DFT results

At the DFT (r2SCAN) level, the Al_Ga-O_i complex in beta-gallium oxide (charge +1, at a 6-fold site of Ga and a 3-fold site of O, C1 symmetry, atom: the defect's O, with 1 O and 1 Al as neighbours) shows a bond angle θ(O-O-Al) of 122 deg.